Ni₃CoFe₂Mn₂ (P4mm); SevenNet-0 (machine-learned potential); volume: 10.9 Å³ per atom
CuAl3 (P-3m1); DFT (PBEsol); density of states within about 0.2 eV of the Fermi level: 0.344 states/eV per atom; mean Fermi velocity: 10.00 10⁵ m/s; shear modulus (Hill average): 36.94 GPa; Young's modulus (Hill average): 98.27 GPa; elastic constant C11: 139.7 GPa; elastic constant C12: 68.87 GPa
V₃Ta₂CN₄ (P3m1), +1.2% equibiaxial strain in (101̄0); PET-OMat-S (machine-learned potential); volume: 9.9 Å³ per atom
Li2NCl (P-6m2); DFT (PBE); density of states within about 0.2 eV of the Fermi level: 0.155 states/eV per atom